{"compound": "ScTiGe₄(115) surface", "space_group": "Amm2", "method": "r²SCAN+rVV10", "specific surface energy [J/m²]": 1.46}
{"compound": "ordered In₀.₅Al₀.₅Bi(101) surface", "space_group": "I4̄2d", "method": "PBEsol", "specific surface energy [J/m²]": 0.42}
{"compound": "ScRhGe", "space_group": "Pnma", "system": "(201) surface", "method": "r2SCAN", "specific surface energy [J/m²]": 1.70}
{"compound": "pyrite-type magnesium ditelluride(100) surface", "method": "r²SCAN+rVV10", "specific surface energy [J/m²]": 0.41}
{"compound": "Y₁₆Al₁₅TiO₄₈(101̄) surface", "space_group": "P1̄", "method": "r2SCAN", "specific surface energy [J/m²]": 1.65}
{"compound": "SrAgIn₄(112) surface", "space_group": "Cmcm", "method": "r²SCAN+rVV10", "specific surface energy [J/m²]": 0.74}
{"compound": "copper(II) hexafluorotitanate(100) surface", "space_group": "P1̄", "method": "r²SCAN+rVV10", "specific surface energy [J/m²]": 0.44}
{"compound": "Cu2Ga2TeSe3", "space_group": "C2", "system": "(101) surface", "method": "r2SCAN", "specific surface energy [J/m²]": 0.43}
{"compound": "HfCd₇In₁₆Ge₈As₃₂(001) surface", "space_group": "I4̄2m", "method": "r²SCAN+rVV10", "specific surface energy [J/m²]": 0.81}
{"compound": "Y₂Ge₅(112) surface", "space_group": "Pmmn", "method": "r2SCAN", "specific surface energy [J/m²]": 0.84}
{"compound": "FeIr₄(121) surface", "space_group": "I4/m", "method": "r²SCAN+rVV10", "specific surface energy [J/m²]": 2.83}
{"compound": "Nb₁₄S₅(103) surface", "space_group": "Pnma", "method": "r²SCAN+rVV10", "specific surface energy [J/m²]": 2.05}
{"compound": "Cu₂Si(101̄0) surface", "space_group": "P6̄2m", "method": "r2SCAN", "specific surface energy [J/m²]": 1.16}
{"compound": "Ti₃Ge₂(211) surface", "space_group": "P4/mbm", "method": "r2SCAN", "specific surface energy [J/m²]": 1.71}
{"compound": "PdPt4", "space_group": "I4/m", "system": "(101) surface", "method": "r2SCAN", "specific surface energy [J/m²]": 1.99}
{"compound": "Zr₂Ga₃(311) surface", "space_group": "Fdd2", "method": "PBEsol", "specific surface energy [J/m²]": 1.90}